We ran DFT-PBE on Pb2WTeO8 (space group I-4) (on the lattice of Ba2WTeO8) and found that its CBM effective mass is 1.35 m_0.
When PdNiSi (space group F-43m) is calculated with DFT-PBE, the volume is 14.6 Å3/atom.
We ran DFT (r2SCAN) on Ru₃Co₂Ga₅ (space group No. 166) (under biaxial strain of +3% in the (0001) plane, other dimensions fixed) (remark: doubtful) and found that its density of states within about 0.2 eV of the Fermi energy is 0.550 states/eV per atom.
When Mg₂SiGeN₄ (space group No. 7) is calculated with MACE-MPA-0 (machine-learned potential), the volume is 11.5 Å3/atom.